Calculations on the Zr_Hf–Ti_Hf complex in monoclinic HfO2 (charge -2, spin 1, about C1 symmetry, nucleus: Hf with 7 O at 2.05 to 2.27 Å, 3.39 Å from the atom with the most spin) with DD-PBE0 on HSE06 geometries (remark: hardly checked against measurements for such a metal; the isotropic part lacks core polarization) yield an A_iso(¹⁷⁷Hf) of 2.74 MHz and a ¹⁷⁷Hf dipolar HFC A_dip (A∥ = A_iso + 2A_dip) of -0.08 MHz.
Calculations on F on O's site next to La on Zr's site in HfZrO4 (Pc) (polar orthorhombic phase, Hf and Zr in alternate (001) planes, charge +1, spin 1/2, on the O site with 2 Hf and 1 Zr at a mean 2.11 Å, about C1 symmetry, nucleus: Hf with 7 O at 2.01 to 2.33 Å, 2.09 Å from the atom with the most spin) with DD-PBE0 on HSE06 geometries (remark: a lower, rearranged state exists; the isotropic part lacks core polarization) yield an A_iso(¹⁷⁷Hf) of -23.1 MHz and a ¹⁷⁷Hf dipolar HFC A_dip (A∥ = A_iso + 2A_dip) of -0.98 MHz.